First-principles data

[N12] TaRuAu (1 1 0) surface (I4mm), thickness t = 11.7 Å: calculated band gap = 0.00 eV